First-principles data

Task: estimate the r²SCAN result for ZnCdSn6Te8 (No. 139) (remark: doubtful: the cell and its end members may not have kept one structure).
Answer: enthalpy of mixing ΔH_mix from the P4/mmm end members CdSn3Te4 and ZnSn3Te4 -0.244 meV per atom